1. HfTiS₄ in #164, (2+2) SL: DFT (LDA) (remark: doubtful: it includes the strain energy of another functional's geometry) ΔH_f -1.37 eV per atom
2. La₂Co₂NiPt in #53, (2+2) SL: DFT (PBEsol) ΔH_f -0.32 eV per atom
3. Zn₂In₂As₂SeS in #6, (1+1) SL: hybrid DFT (HSE06) ΔH_f -0.56 eV per atom
4. ZnCd₅SeSTe₄ in #156, (2+2) SL: SCAN+rVV10 (remark: doubtful: it includes the strain energy of another functional's geometry) ΔH_f -0.51 eV per atom
5. TaNbGa in #107: PBEsol+SOC (remark: doubtful: it includes the strain energy of another functional's geometry) ΔH_f -0.18 eV per atom
6. Mn4FeCoGe2 in P-4m2, 1 + 1 superlattice: MACE-MPA-0 (machine-learned potential) ΔH_f -0.13 eV per atom
7. AgAu₆In in #187: DFT (PBEsol) ΔH_f -0.10 eV per atom
8. Y₃ZrIr₄ in #123: DFT (r2SCAN) (remark: doubtful) ΔH_f -0.93 eV per atom